First-principles data

| Compound | Space group | Case | Method | Remark | Result |
|---|---|---|---|---|---|
| Ca3NbN3 | Cmcm, no. 63 | - | DD-r²SCANH | - | calculated maximum bandgap in the neighbourhood of the Fermi energy 1.384 eV; calculated E_gap (HOMO-LUMO) 1.384 eV |
| Y2IrNi3As4 | P-4m2, no. 115 | lead substituting for arsenic (PbAs) (site 1 of 3), 1 in 16 | LDA | doubtful: it includes the strain energy of another functional's geometry | energy of substitution 1.93 eV |
| PtPd5(100) | C2/m, no. 12 | 9.0 Å film | PBEsol | - | work function Φ 5.45 eV |
| NiAu7 | Fm-3m, no. 225 | silver substituting for gold (AgAu) (next to 10 Au and 2 Ni), 1 in 28 | PET-MAD-S 1.6 (machine-learned potential) | - | energy of substitution -0.03 eV |